First-principles data

When unstrained PtS2 (P-3m1) is measured, the band gap is 0.95 eV (layer-type structure). Within HSE06+D3, 1T-PtS2 (space group P-3m1) (+2% biaxial strain in the (10-10) plane) is found to have a calculated band gap of 1.33 eV.
In the lab, Mg2Cu (Fddd) shows a formation enthalpy of -6.95 kcal/mol, or -0.1 eV/atom (298 K). Within vdW-DF2, Mg2Cu (space group P-3m1) is found to have a formation energy of 0.02 eV per atom.
NaBaTeF (space group P4/nmm) was studied in HSE06 hybrid DFT, where its lattice constant a equals 4.637 Å, its lattice constant c equals 10.29 Å, its density equals 4.608 g/cm³ and its mean distance to the nearest neighbour equals 2.883 Å.
Within DFT (PBEsol), Ir8Te5S7 (space group P1) (-2.4% biaxial strain in the (001) plane) is found to have a reflectance at 589 nm of 49.09 %, a refractive index at 589 nm of 4.289, an extinction coefficient at 589 nm of 2.393, a refractive index at 193 nm of 1.871 and an extinction coefficient at 193 nm of 2.104.
Cr2SnC (space group R3m) was studied in DFT (PBEsol), where its lowest optical phonon at the zone centre (negative if imaginary) equals 100.0 cm⁻¹.
Within r2SCAN meta-GGA, ordered Al0.5Ga0.5N (space group P3m1, #156) (P3m1-ordered, unlike-pair fraction 38%) is found to have a density of 4.744 g/cm³, a mean distance to the nearest neighbour of 1.907 Å, a lattice constant a of 3.146 Å and a lattice constant c of 20.38 Å.
Within r2SCAN meta-GGA, Sc2MgSiO6 (space group R-3, #148) is found to have a volume of 9.8 Å³ per atom.
Ti3Se4 (space group C2/m, #12) (+2.4% shear, axes [010] and [001]) was studied in DFT (PBEsol) (remark: doubtful), where its largest spin moment on one atom equals 0.126 μB.
HfZr3O8 (space group P1) (+1.5% biaxial strain in the (001) plane) was studied in r²SCAN+rVV10, where its hole mass (harmonic mean over directions) equals 1.784 m_e.
Within r2SCAN meta-GGA, AuLi3Cl4 (space group R3m, #160) is found to have a formation energy of -1.53 eV per atom.
ScSH (space group P-6m2, #187) was studied in DFT (PBEsol), where its lattice constant a equals 3.466 Å, its lattice constant c equals 3.463 Å, its density equals 3.596 g/cm³ and its mean distance to the nearest neighbour equals 2.216 Å.
Within r²SCAN+rVV10+SOC, In5Te6 (space group C2/m) (-4.5% biaxial strain in the (010) plane) is found to have a volume of 29.0 Å³ per atom.